Simulation summary

According to HSE06, N on O's site near the interface of amorphous Al2O3 on amorphous InGa3Zn2O8 (0.2 Å into the amorphous InGa3Zn2O8 from interface 1, at a site bonded to 1 Al + 1 Ga + 1 Zn) (remark: one site in one model; the glass itself may hold the carrier; this method missed its lab check; includes rebonding) has a vertical level above valence band of amorphous InGa3Zn2O8 (charge 0 to -1) of 3.73 eV, a relaxation energy after the vertical transition (charge 0 to -1) of 1.29 eV, a vertical level above valence band of amorphous InGa3Zn2O8 (charge -1 to 0) of 0.91 eV, a relaxation energy after the vertical transition (charge -1 to 0) of 1.53 eV and a mass-weighted displacement ΔQ between the charge states (0/-1) of 5.5 amu^½ Å.